DFT results

Q: What does r2SCAN give for single-layer SnS with the SnS structure (at +1% biaxial strain, in a form with the polar displacement turned along the zigzag axis, on the polar form's lattice) (remark: not checked against measurements)?
A: The energy relative to the polar form is 242.19 meV per 4-atom cell.

Q: What does r2SCAN give for Mg+Hf co-substituted GaN in the zinc blende structure (cation site fractions: Mg 12.5%, Hf 12.5%) (no applied stress, one SQS realization with cell contents Ga$_{36}$Mg$_6$Hf$_6$N$_{48}$) (remark: not checked against measurements)?
A: The energy relative to the wurtzite phase is 16.0 meV per formula unit.

Task: estimate the HSE06 on r2SCAN geometries result for an In atom (bonded to 5 O at 2.05 to 2.28 Å) in amorphous In-Ga-Zn-O (In:Ga:Zn = 1:2:1) (pristine, quenched model 4) (remark: such values missed their lab check, which had only other elements; a learned potential made the glass).
Answer: quadrupole coupling C_Q of ¹¹⁵In -244 MHz

Task: estimate the LDA result for polar orthorhombic (Pca21) HfO2 with Si on 9.38% of the cation sites (stress-free, one quasi-random Hf29Si3O64 cell) (remark: not checked against measurements; uncertain, as one strain is very soft).
Answer: Hill bulk modulus 192 GPa and Hill shear modulus 70 GPa

Task: estimate the r2SCAN+rVV10 result for the reaction O-H* + MoO2Cl2 → O-MoOCl2(OH)* on a-InGaZnO$_4$ with a surface OH coverage of 6.9 per nm² (surface cell area 1.16 nm²) (remark: one patch of a glass that a learned potential made; the slab has a lower form).
Answer: Bader charge of the reacting H atom at the transition state 0.63 e and Bader charge of the reacting Mo atom at the transition state 2.66 e

Task: estimate the PBEsol on HSE06 geometries result for interstitial H next to interstitial H in monoclinic HfO2 (P21/c) (charge +1, spin 1/2, about C1 symmetry, nucleus: O with 4 Hf at 2.12 to 2.28 Å, 2.13 Å from the atom with the most spin) (remark: this charge is never the stable one).
Answer: isotropic ¹⁷O hyperfine coupling a 0.30 MHz, axial ¹⁷O hyperfine coupling b (A∥ = a + 2b) -5.78 MHz, quadrupole coupling eQVzz/h of ¹⁷O -0.32 MHz and net spin on the atom (in its Voronoi cell) 0.073 electrons

Q: What does r2SCAN-D4//ωB97X-D3(BJ) give for the gas-phase dissociative electron attachment e⁻ + BCl(NMe2) → BCl + NMe2⁻ (remark: not checked against measurements)?
A: The thermochemical threshold energy at 0 K is 3.46 eV.

Task: estimate the optB88-vdW//rev-vdW-DF2 result for loss of H from the side group of cyclo[C(C(CH$_2$)$_2$)CH(O)CHC(C)CHCH]* to the surface, giving cyclo[C(C(CH)(CH$_2$))CH(O)CHC(C)CHCH]* + H*, on Ru(0001) (remark: not checked against measurements).
Answer: reaction energy (each species adsorbed separately) 0.35 eV

Q: What does ωB97M(2)//PBE0-D3(BJ) give for the gas-phase reaction SiMe2(OMe)2 + HF → SiMe2F(OMe) + MeOH (remark: not checked against measurements)?
A: The reaction enthalpy at 298 K is -41.2 kJ/mol.

Task: estimate the PBEsol result for the Σ9 (110)/(-7-78)[1-10] asymmetric tilt grain boundary in bcc W (remark: not checked against measurements).
Answer: work of separation 4.75 J/m²

Q: What does ωB97M-V//ωB97X-D3(BJ) give for the gas-phase dissociation ScMe2(OH)⁻ → ScMe(OH)⁻ + CH3 (remark: not checked against measurements)?
A: The dissociation energy at 0 K is 2.68 eV.

Task: estimate the r2SCAN result for ruthenium aluminide (RuAl) (Pm$\bar{3}$m, cubic) (sheared along [1$\bar{1}$1] on (110), cell otherwise free to relax) (remark: past the first instability in r2SCAN).
Answer: lowest phonon frequency (over a small supercell's wavevectors without the translations, negative if imaginary, at 21% shear strain) -2.17 THz and lowest phonon frequency (over a small supercell's wavevectors without the translations, negative if imaginary, at 24.5% shear strain) -3.61 THz

Task: estimate the r2SCAN result for an unsupported (100) film with a thickness of 0.71 nm, made of cobalt disilicide (CoSi$_2$) (Fm$\bar{3}$m, cubic) (5-atomic-layer slab, Si termination on both surfaces, ordered Cl overlayer adsorbed on the upper one at a coverage of 7.1 atoms/nm², 300 K, current ∥ [001]) (remark: not checked against measurements).
Answer: ballistic conductance per width 6.80 G₀/nm, ballistic conductance per cross-sectional area 0.744 ×10¹⁵ S/m², ratio to the bulk's ballistic conductance per area 0.939, ratio to the bulk's conductivity (at the same constant relaxation time) 0.673 and ratio to the clean film's ballistic conductance (along the same crystal direction) 0.846

Q: What does transition-state theory on HSE06-D3(BJ)//r2SCAN+rVV10 give for dicarbonyl(methylcyclopentadienyl)(nitrosyl)molybdenum adsorbed on a full inhibitor layer of acetylacetone (enol) (bound by Hacac + OH* → C5H7O2* + H2O; 3.6 per nm²), less one molecule per cell, on a-Al$_2$O$_3$ with a surface OH coverage of 7.2 per nm² (surface cell area 1.11 nm²) (remark: not checked against measurements; one patch of a glass that a learned potential made; the slab has a lower form; with estimated vibrations)?
A: The Arrhenius activation energy of molecular desorption (250 °C) is 0.56 eV, the log10 of the rate constant of molecular desorption in s⁻¹ (150 °C) is 11.2 and the log10 of the rate constant of molecular desorption in s⁻¹ (250 °C) is 12.5.

Task: estimate the transition-state theory on r2SCAN+rVV10 result for MoOF4 adsorbed on a full inhibitor layer of butanethiol (bound by BuSH → C4H9S* + ½ H2; 5.9 per nm²), less one molecule per cell, on bare Mo(110) surface (at a gas pressure of 10 Pa, in a 1.54 nm² simulation cell) (remark: not checked against measurements; it binds more strongly between the inhibitors; the adsorbed precursor is ionized, so this holds only at about one per cell; with estimated vibrations).
Answer: log10 of the equilibrium fractional coverage by the intact molecule, ignoring reactions (400 °C) -0.4

Task: estimate the r2SCAN+rVV10 result for surface-hydroxylated m-ZrO$_2$($\bar{1}$11) having 4.5 bridging hydroxyls (OH) per nm² and then taking up 6.0 HF/nm² (1.33 nm² supercell) (remark: a rebuilt layer, which a real surface needn't reach; from a provisional projection).
Answer: mean ICOHP of the intact back bonds to Zr before the modification (lifted surface O bonded to 2 H of the added atoms) -3.46 eV and mean ICOHP of the intact back bonds to Zr after the modification (lifted surface O bonded to 2 H of the added atoms) -2.69 eV